Crystal; Case; Method; Remark; Transition-state energy (relative to the separated reactants) [eV]; Activation barrier (from the adsorbed state) [eV]; Shift of the transition-state energy by the inhibitor (inhibited less uninhibited surface, each at its best site) [eV]
amorphous HfO2 with 6.7 OH per 100 Å² of surface; "reaction O-H* + HfCl4 → O-HfCl3* + HCl at a full inhibitor layer of pinacolborane (bound by HBpin + H* → BC6H12O2* + H2; 3.3 per nm²), lateral cell area: 1.19 nm²"; ωB97M-V//r2SCAN+rVV10; "not checked against measurements; from a constrained structure, not a true saddle; one patch of a glass that a learned potential made; the true top may be higher"; 1.20; 1.70; 2.81